W replacing Ti at the coherent interface between C54-TiSi2(001) and O-terminated α-quartz SiO2(0001), substituting on the most open Ti site, one solute atom per 0.59 nm², matched at 1:1 surface cells, rotated by 0.1°, SiO2 strained by -2.9% and -3.4%, with a the shortest axis and c the longest by DFT (r2SCAN) (remark: not checked against measurements; an idealized interface, with no sites tried inside the SiO2) -> bulk-to-segregation-site energy difference for the solute, substitutional in bulk TiSi2 as reference (negative = exothermic segregation) 0.66 eV
Mn substitution for Si at the (131) TB of C54 TiSi2, 1 solute atom per 0.73 nm², axes chosen with a < b < c by DFT (PBEsol) (remark: not checked against measurements) -> solute segregation energy to the energetically preferred site from a substitutional site in bulk TiSi2 (negative if bound) -0.82 eV
Ru substituting for Ti at the coincidence interface of C54 TiSi2(001) with Ti-terminated TiN(111), one solute atom per 1.38 nm², matched at 7:19 surface cells, rotated by 4.2°, TiN strained by -3.1% and -3.6%, with a the shortest axis and c the longest by DFT (r2SCAN) (remark: not checked against measurements; an idealized interface, with no sites tried inside the TiN; may not be fully relaxed; the host has moments that may be an artifact; the interface was relaxed in a higher electronic state) -> solute segregation energy to the energetically preferred site from a substitutional site in bulk TiSi2 (negative if bound) -1.13 eV
W substituting for Si at the coincidence interface of C54 TiSi2(001) with Ru(0001), substituting on the most compressed Si site, one solute atom per 0.79 nm², matched at 1:3 surface cells, rotated by 29.9°, Ru strained by 2% and 1.4%, with a the shortest axis and c the longest by DFT (r2SCAN) (remark: not checked against measurements; an idealized interface, with no sites tried inside the Ru) -> bulk-to-segregation-site energy difference for the solute, substitutional in bulk TiSi2 as reference (negative = exothermic segregation) -0.68 eV
Co substituting for Ti at the coincidence interface of C54 TiSi2(001) with Si-terminated 3C-SiC(111), substituting on the most open Ti site, one solute atom per 0.59 nm², matched at 3:7 surface cells, rotated by 10.7°, SiC strained by 1.6% and 1%, with a the shortest axis and c the longest by DFT (r2SCAN) (remark: not checked against measurements; an idealized interface, with no sites tried inside the SiC) -> bulk-to-segregation-site energy difference for the solute, substitutional in bulk TiSi2 as reference (negative = exothermic segregation) 0.54 eV
Si→Sb substitution at the coincident-site-lattice interface of C54 TiSi2(001) and TaN(0001) (WC type, Ta-terminated), substituting on the most compressed Si site, one solute atom per 1.38 nm², matched at 7:19 surface cells, rotated by 4.2°, TaN strained by -1.2% and -1.8%, with a the shortest axis and c the longest by DFT (r2SCAN) (remark: not checked against measurements; an idealized interface, with no sites tried inside the TaN; the host has moments that may be an artifact) -> bulk-to-segregation-site energy difference for the solute, substitutional in bulk TiSi2 as reference (negative = exothermic segregation) 0.27 eV
Sb substituting for Si at the coincidence interface of C54 TiSi2(001) with two sheets of graphene, substituting for Si 1.7 Å from the interface plane, one solute atom per 0.59 nm², matched at 1:4 surface cells, rotated by 0.1°, graphene strained by -2.8% and -3.4%, with a the shortest axis and c the longest by r²SCAN+rVV10 (remark: not checked against measurements; an idealized interface, with no sites tried inside the graphene) -> bulk-to-segregation-site energy difference for the solute, substitutional in bulk TiSi2 as reference (negative = exothermic segregation) -1.01 eV